ordered Cs0.5Rb0.5LuO2 (P2/c, no. 13) was studied in HSE06 hybrid DFT, where its magnetization M equals 0.00 Bohr magnetons per atom. CsSnF3 (R-3, no. 148) was studied in rev-vdW-DF2, where its magnetization M equals 0.00 Bohr magnetons per atom. BaPt4B4 (I4/m) was studied in r2SCAN meta-GGA, where its magnetization M equals 0.00 Bohr magnetons per atom. Within r2SCAN meta-GGA, RbAl(CN2)2 (I4/mcm, no. 140) is found to have a magnetization M of 0.00 Bohr magnetons per atom. CaLuRh3Si (R-3m, no. 166) was studied in r2SCAN meta-GGA, where its magnetization M equals 0.00 Bohr magnetons per atom. Within r2SCAN meta-GGA, LiFeCoGe (I-4m2, no. 119) is found to have a magnetization M of 0.00 Bohr magnetons per atom. Within r2SCAN meta-GGA, ReCoSi (Ama2, no. 40) is found to have a magnetization M of 0.14 Bohr magnetons per atom. Within GGA-PBE, KLaTe2 (R-3m, no. 166) is found to have a magnetization M of 0.00 Bohr magnetons per atom. KLa2I5 (I4/mcm, no. 140) was studied in r2SCAN+rVV10, where its magnetization M equals 0.00 Bohr magnetons per atom. Sr2TaVO6 (P4/mbm, no. 127) was studied in r2SCAN+U, where its magnetization M equals 0.00 Bohr magnetons per atom. Within r2SCAN+rVV10, Re2OBr4Cl2 (C2/m, no. 12) is found to have a magnetization M of 0.00 Bohr magnetons per atom. Mn3FeC2 (Pm) was studied in r2SCAN meta-GGA, where its magnetization M equals 1.64 Bohr magnetons per atom.